amorphous In-Ga-O with In:Ga = 1:5, Ga atom (bonded to 5 O; 3.26 Å from the defect) at an O vacancy (charge 0; the missing O was bonded to 3 Ga; nearest metals Ga at 1.5 Å, Ga at 1.6 Å, Ga at 2.1 Å, Ga at 3.3 Å and Ga at 3.4 Å)
functional: r2SCAN
remark: not checked against measurements; a learned potential made the glass; with the core hole its sign may differ
Ga 1s binding energy shift in the initial-state approximation, relative to the Ga mean in the pristine film: -0.27 eV
ΔEB(Ga 1s, initial state) with respect to the same site in the defect-free cell: 0.01 eV

amorphous Ga2O3 (a-Ga2O3), Ga atom (bonded to 5 O; 3.06 Å from the defect) at interstitial H (charge -1; as a hydroxyl; nearest metals Ga at 2.5 Å, Ga at 2.6 Å, Ga at 3.1 Å, Ga at 3.1 Å and Ga at 3.2 Å)
functional: r2SCAN
remark: not checked against measurements; a learned potential made the glass; metals trap two of the electrons; includes a lasting rearrangement of the glass; without the cell's charged background, about 0.2 eV higher per unit of positive charge; with the core hole its sign may differ
Ga 1s binding energy shift in the initial-state approximation, relative to the Ga mean in the pristine film: 0.16 eV
ΔEB(Ga 1s, initial state) with respect to the same site in the defect-free cell: -0.10 eV

amorphous In-Ga-O with In:Ga = 1:2, Ga atom (with a share of the trapped electrons; neighbours O at 1.85, 1.92 and 1.92 Å; nearest metal In at 2.57 Å; 5.11 Å from the defect) at an O vacancy holding one H (charge -1; as H on metal; the missing O was bonded to 1 In and 3 Ga; nearest metals Ga at 1.4 Å, Ga at 2.0 Å, Ga at 2.3 Å, In at 3.1 Å and Ga at 3.3 Å)
functional: r2SCAN
remark: not checked against measurements; a learned potential made the glass; metals trap two of the electrons, and in HSE06 such forms are almost never as stable as charge +1; without the cell's charged background, about 0.2 eV higher per unit of positive charge; with the core hole its sign may differ
Ga 1s binding energy shift in the initial-state approximation, relative to the Ga mean in the pristine film: -0.01 eV
ΔEB(Ga 1s, initial state) with respect to the same site in the defect-free cell: -0.27 eV

amorphous Ga-Zn oxide (Ga:Zn = 5:1), Ga atom (bonded to 4 O; 3.97 Å from the defect) at two interstitial H from a split H2 (charge 0; as one H on metal and a hydroxyl; the metals nearest to either H are Ga at 1.6 Å, Ga at 2.4 Å, Ga at 2.5 Å, Zn at 2.8 Å and Ga at 3.0 Å)
functional: r2SCAN
remark: not checked against measurements; a learned potential made the glass; with the core hole its sign may differ
Ga 1s binding energy shift in the initial-state approximation, relative to the Ga mean in the pristine film: -0.05 eV
ΔEB(Ga 1s, initial state) with respect to the same site in the defect-free cell: 0.00 eV

amorphous Ga-Zn-O with Ga:Zn = 2:1, Ga atom (neighbours O at 1.85, 1.88, 1.89 and 1.89 Å; nearest metal Ga at 2.98 Å), defect-free, melt-quenched sample 6
functional: r2SCAN
remark: not checked against measurements; a learned potential made the glass
Ga 1s binding energy shift in the initial-state approximation, relative to the Ga mean in the pristine film: 0.16 eV

amorphous mixed oxide of indium, gallium and zinc in the atomic proportions 2:3:1, Ga atom (bonded to 4 O; 3.81 Å from the defect) at an O vacancy holding one H (charge +1; as H on metal; the missing O was bonded to 2 Ga and 1 Zn; nearest metals Ga at 1.7 Å, Zn at 2.2 Å, Ga at 2.2 Å, Zn at 2.8 Å and Ga at 3.2 Å)
functional: r2SCAN
remark: not checked against measurements; a learned potential made the glass; includes a lasting rearrangement of the glass; without the cell's charged background, about 0.2 eV higher per unit of positive charge; with the core hole its sign may differ
Ga 1s binding energy shift in the initial-state approximation, relative to the Ga mean in the pristine film: 0.05 eV
ΔEB(Ga 1s, initial state) with respect to the same site in the defect-free cell: 0.12 eV

amorphous In-Ga oxide (In:Ga = 1:1), Ga atom (bonded to 4 O; 3.75 Å from the defect) at an O vacancy (charge +2; the missing O was bonded to 2 In and 1 Ga; nearest metals In at 2.3 Å, In at 2.4 Å, Ga at 3.3 Å, In at 3.4 Å and In at 3.6 Å)
functional: r2SCAN
remark: not checked against measurements; a learned potential made the glass; without the cell's charged background, about 0.2 eV higher per unit of positive charge; with the core hole its sign may differ
Ga 1s binding energy shift in the initial-state approximation, relative to the Ga mean in the pristine film: 0.27 eV
ΔEB(Ga 1s, initial state) with respect to the same site in the defect-free cell: 0.34 eV

amorphous mixed oxide of indium, gallium and zinc in the atomic proportions 1:4:1, Ga atom (bonded to 4 O; 2.64 Å from the defect) at an O vacancy (charge +2; the missing O was bonded to 2 Ga and 1 Zn; nearest metals Ga at 2.3 Å, Zn at 2.4 Å, Ga at 2.6 Å, Ga at 3.5 Å and Ga at 3.6 Å)
functional: r2SCAN
remark: not checked against measurements; a learned potential made the glass; without the cell's charged background, about 0.2 eV higher per unit of positive charge; with the core hole its sign may differ
Ga 1s binding energy shift in the initial-state approximation, relative to the Ga mean in the pristine film: 0.02 eV
ΔEB(Ga 1s, initial state) with respect to the same site in the defect-free cell: 0.53 eV

amorphous Ga-Zn-O with Ga:Zn = 1:2, Ga atom (bonded to 4 O; 3.21 Å from the defect) at an O vacancy holding two H (charge 0; as two H on metals; the missing O was bonded to 1 Ga and 3 Zn; nearest metals Zn at 2.0 Å, Ga at 2.2 Å, Zn at 2.3 Å, Zn at 2.3 Å and Ga at 3.3 Å)
functional: r2SCAN
remark: not checked against measurements; a learned potential made the glass; with the core hole its sign may differ
Ga 1s binding energy shift in the initial-state approximation, relative to the Ga mean in the pristine film: -0.17 eV
ΔEB(Ga 1s, initial state) with respect to the same site in the defect-free cell: -0.20 eV

amorphous mixed oxide of indium, gallium and zinc in the atomic proportions 1:2:1, Ga atom (with a share of the trapped electrons; neighbours O at 1.88, 1.90 and 1.93 Å; nearest metal In at 2.70 Å; 1.42 Å from the defect) at an O vacancy (charge 0; the missing O was bonded to 1 In and 3 Ga; nearest metals Ga at 1.4 Å, In at 2.0 Å, Ga at 2.3 Å, Ga at 2.6 Å and Ga at 3.5 Å)
functional: r2SCAN
remark: not checked against measurements; a learned potential made the glass; with the core hole its sign may differ
Ga 1s binding energy shift in the initial-state approximation, relative to the Ga mean in the pristine film: 0.21 eV
ΔEB(Ga 1s, initial state) with respect to the same site in the defect-free cell: 0.00 eV

amorphous In-Ga-O with In:Ga = 2:1, Ga atom (bonded to 4 O; 4.00 Å from the defect) at interstitial H (charge -1; as H on metal; nearest metals In at 1.7 Å, In at 2.7 Å, In at 2.9 Å, In at 3.3 Å and In at 3.4 Å)
functional: r2SCAN
remark: not checked against measurements; a learned potential made the glass; usually not the lowest form at this charge; includes a lasting rearrangement of the glass; without the cell's charged background, about 0.2 eV higher per unit of positive charge; with the core hole its sign may differ
Ga 1s binding energy shift in the initial-state approximation, relative to the Ga mean in the pristine film: -0.14 eV
ΔEB(Ga 1s, initial state) with respect to the same site in the defect-free cell: -0.16 eV

amorphous mixed oxide of indium, gallium and zinc in the atomic proportions 1:3:6, Ga atom (bonded to 4 O; 3.59 Å from the defect) at interstitial H (charge -1; as H on metal; nearest metals Zn at 1.7 Å, Zn at 1.7 Å, Ga at 2.9 Å, Zn at 3.1 Å and Ga at 3.4 Å)
functional: r2SCAN
remark: not checked against measurements; a learned potential made the glass; usually not the lowest form at this charge; without the cell's charged background, about 0.2 eV higher per unit of positive charge; with the core hole its sign may differ
Ga 1s binding energy shift in the initial-state approximation, relative to the Ga mean in the pristine film: 0.01 eV
ΔEB(Ga 1s, initial state) with respect to the same site in the defect-free cell: -0.26 eV